First-principles data

Formula  Space group  Case  Method  Remark  Surface energy σ [J m-2]
chalcopyrite ZnSnP2 (111) surface  I-42d, no. 122  -  r2SCAN+rVV10  may be polar  1.1
Si2TeS (012) surface  P21/m, no. 11  -  r²SCAN  perhaps lowered by a distortion  0.0
AgHg2InTe4  I-42m  (101) surface  r2SCAN+rVV10  perhaps lowered by a distortion  0.3
ThPtAl  P-62m  (10-10) surface  r²SCAN  -  1.6
In4Sb3P (100) surface  P-43m, no. 215  -  r2SCAN+rVV10  -  0.7
Ag3Se4Cl (22-1) surface  C2, no. 5  -  r²SCAN  -  0.2
wurtzstannite Cu2ZnGeS4 (120) surface  -  -  r²SCAN  -  0.3
Pb2Sb2O7 (101) surface  Ima2, no. 46  -  r²SCAN  -  0.9